Calculated properties

HSE06+D3(BJ) run on orthorhombic GeSeTe [Immm, orthorhombic] finished: volume = 28.3 Å3/atom
vdW-DF2 run on PbGe3SSe3 [Cm] finished: volume = 28.7 Å3/atom
vdW-DF2 run on trigonal ordered Mg0.25Hg0.75S0.625Se0.375 [P3m1, trigonal] finished: volume = 29.7 Å3/atom
r²SCAN+rVV10 run on triclinic ordered Pb2CdO2Br0.5Cl1.5 [P1, triclinic] finished: volume = 21.8 Å3/atom